With PET-OMAD-S (machine-learned potential), we obtain for LuRhH₆ [No. 166] a formation energy per atom of -0.2 eV atom⁻¹. Calculations on Cs₅RbAu₂Br₄ [No. 5] with MACE-MPA-0 (machine-learned potential) yield a formation energy per atom of -1.4 eV atom⁻¹. Calculations on Mg₂BiAsO₆ [No. 63] with LDA (remark: doubtful: it includes the strain energy of another functional's geometry) yield a formation energy per atom of -2.2 eV atom⁻¹. Calculations on Rb₂CuAuC₄ [No. 47] with AM05 yield a formation energy per atom of 0.3 eV atom⁻¹. With PBEsol, we obtain for Sc₃Pb₂ [No. 166] a formation energy per atom of -0.3 eV atom⁻¹. Calculations on In4P3As [P3m1] with LDA yield a formation energy per atom of -0.2 eV atom⁻¹. Calculations on Ir₅Si [No. 65] with optB88-vdW (remark: doubtful: it includes the strain energy of another functional's geometry) yield a formation energy per atom of 0.0 eV atom⁻¹. Calculations on SrYF₅ [No. 2] with PET-MAD-S 1.6 (machine-learned potential) yield a formation energy per atom of -4.2 eV atom⁻¹. Calculations on La₂Ir₂Ni [No. 71] with PBEsol yield a formation energy per atom of -0.5 eV atom⁻¹. With mBEEF, we obtain for Na₂CuRhCl₆ [No. 146] (remark: doubtful: it includes the strain energy of another functional's geometry) a formation energy per atom of -1.3 eV atom⁻¹. Calculations on Hf₃NbC₄ [No. 65] with HSE06 yield a formation energy per atom of -1.0 eV atom⁻¹. With HSE06, we obtain for La₄RuIrAg₂ [No. 6] a formation energy per atom of -0.5 eV atom⁻¹. Calculations on Ta₂Mo₂C₃ [No. 160] with r²SCAN+rVV10 yield a formation energy per atom of -0.4 eV atom⁻¹. With MS-B86bl, we obtain for idealized high-cristobalite GaPO₄ a formation energy per atom of -2.0 eV atom⁻¹. Experimentally, GaPO4 (trigonal, P3121) has a formation enthalpy of -1413 kJ/mol. With r2SCAN, we obtain for MoIr₂Al [No. 123] a formation energy per atom of -0.7 eV atom⁻¹. With PBEsol, we obtain for Ca₂PtSe [No. 123] a formation energy per atom of -1.2 eV atom⁻¹. Calculations on AgBSe2 [C2/c] with PBEsol yield a formation energy per atom of 0.0 eV atom⁻¹. Calculations on ScSbF₆ [No. 12] with LDA (remark: doubtful: it includes the strain energy of another functional's geometry) yield a formation energy per atom of -3.2 eV atom⁻¹. Calculations on SnGe₃S₂Se₆ [No. 6] with r²SCAN+D3(BJ) yield a formation energy per atom of -0.3 eV atom⁻¹. With HSE06, we obtain for Al4P3N [R3m] (remark: doubtful: it includes the strain energy of another functional's geometry) a formation energy per atom of -0.7 eV atom⁻¹. Calculations on TiV₃Mo₂C₃ [No. 156] with optPBE-vdW yield a formation energy per atom of -0.4 eV atom⁻¹. Calculations on InAl₂PAs₂ [No. 71] with r²SCAN+SOC yield a formation energy per atom of -0.2 eV atom⁻¹. Calculations on Cs2TaSI5 [I4mm] with MACE-MPA-0 (machine-learned potential) yield a formation energy per atom of -1.2 eV atom⁻¹. With HSE06, we obtain for SrPtSi₂ [No. 166] a formation energy per atom of -0.8 eV atom⁻¹.